Formula & Symmetry & System & Theory & Result & experiment \\
\hline
Al$_2$SeF$_4$ & Cmcm & - & r²SCAN+rVV10 & density 3.17 g/cm³; energy above competing phases 92 meV/atom; cohesive energy 5.09 eV/atom & - \\
ZrTiW2Mo2O14 & P-1 & no spin & r²SCAN+rVV10 & density 6.63 g/cm³; cohesive energy 6.60 eV/atom; states at Fermi level 0.065 per eV per atom & - \\
copper platinum ruthenium oxide (Cu$_2$PtRuO$_5$) & P-1 & - & r²SCAN+U & density 8.21 g/cm³; energy above competing phases 44 meV/atom & - \\
molybdenum cobalt palladium phosphide (MoCoPd$_3$P$_5$) & Pnma & - & r²SCAN+rVV10 & density 7.14 g/cm³; energy above competing phases 159 meV/atom; cohesive energy 4.61 eV/atom; states at Fermi level 0.39 per eV per atom & - \\
LiZrON & Cmcm & - & r²SCAN+rVV10 & density 4.69 g/cm³; energy above competing phases 9 meV/atom; cohesive energy 6.18 eV/atom & - \\
hafnium zinc phosphide (HfZnP) & C2/c & - & r²SCAN+rVV10 & density 9.13 g/cm³; energy above competing phases 90 meV/atom; cohesive energy 4.85 eV/atom; states at Fermi level 0.33 per eV per atom & - \\
titanium indium carbide (TiIn$_2$C) & Pmmn & - & DFT (r2SCAN) & density 6.60 g/cm³; cohesive energy 4.75 eV/atom; states at Fermi level 0.29 per eV per atom & - \\
copper oxide (Cu$_7$O$_3$) & P2/m & - & DFT (r2SCAN) & density 7.39 g/cm³; energy above competing phases 35 meV/atom; cohesive energy 4.01 eV/atom; states at Fermi level 0.18 per eV per atom & - \\
YPtTiTe5 & P4/nmm & - & r²SCAN+rVV10 & density 7.61 g/cm³; energy above competing phases 306 meV/atom; cohesive energy 4.16 eV/atom; states at Fermi level 0.33 per eV per atom & - \\
calcium vanadium oxide (CaV$_4$O$_9$) & P4/n & - & r²SCAN+U & density 3.73 g/cm³; energy above competing phases 6 meV/atom & - \\
zirconium molybdenum oxide (ZrMoO$_5$) & P-1 & - & r²SCAN+rVV10 & density 5.22 g/cm³; energy above competing phases 33 meV/atom; cohesive energy 6.54 eV/atom & - \\
actinium iron germanide (Ac$_3$Fe$_2$Ge$_6$) & P-4m2 & - & DFT (r2SCAN) & density 8.10 g/cm³; energy above competing phases 50 meV/atom; cohesive energy 4.46 eV/atom; states at Fermi level 0.42 per eV per atom & - \\
FeNbO$_2$F$_4$ & Pc & - & r²SCAN+U+rVV10 & density 4.12 g/cm³; energy above competing phases 66 meV/atom & - \\
Mg-Pt compound MgPt & P2$_1$3 & - & DFT (r2SCAN) & density 11.37 g/cm³; cohesive energy 4.45 eV/atom; states at Fermi level 0.383 per eV per atom & - \\
Ba3In2F12 & P4/mbm & - & DFT (r2SCAN) & density 5.61 g/cm³; energy above competing phases -39 meV/atom; cohesive energy 4.87 eV/atom & - \\
cupric oxide & P4$_2$/m & - & DFT (r2SCAN) & density 6.62 g/cm³; cohesive energy 4.09 eV/atom & CuO (C2/c): cohesive energy 744.8 kJ/mol (standard enthalpy of atomisation at 298 K); CuO (monoclinic, C2/c): density 6.4 g/cm³ (298 K) \\
Mn-Hg compound Mn$_5$Hg & C2/m & - & DFT (r2SCAN) & density 8.36 g/cm³; energy above competing phases 16 meV/atom; cohesive energy 2.75 eV/atom; states at Fermi level 0.43 per eV per atom & - \\
Ga$_3$O$_2$N & Pnma & - & DFT (r2SCAN) & density 5.41 g/cm³; cohesive energy 4.51 eV/atom & - \\
Ni2Pd11Sn3 & P4/mmm & - & DFT (PBEsol) & density 11.44 g/cm³; energy above competing phases 43 meV/atom; states at Fermi level 0.84 per eV per atom & - \\
Au$_2$CmBr$_5$ & P-1 & - & r²SCAN+rVV10 & density 7.02 g/cm³; energy above competing phases 31 meV/atom; cohesive energy 3.45 eV/atom & - \\
strontium indium tungsten telluride (SrIn$_2$WTe$_6$) & P1 & - & DFT (r2SCAN) & density 5.85 g/cm³; energy above competing phases 38 meV/atom; cohesive energy 3.46 eV/atom; states at Fermi level 0.04 per eV per atom & - \\
Cu13Ta4Ni2WS20 & P-42m & - & r²SCAN+rVV10 & density 5.22 g/cm³; energy above competing phases 24 meV/atom; cohesive energy 4.82 eV/atom; states at Fermi level 0.09 per eV per atom & - \\
VAsO$_4$ & I4$_1$md & - & r²SCAN+U & density 5.37 g/cm³; energy above competing phases 22 meV/atom & - \\
Ni5AlP & P4/mmm & - & DFT (r2SCAN) & density 7.45 g/cm³; energy above competing phases -41 meV/atom; cohesive energy 4.86 eV/atom; states at Fermi level 0.15 per eV per atom & - \\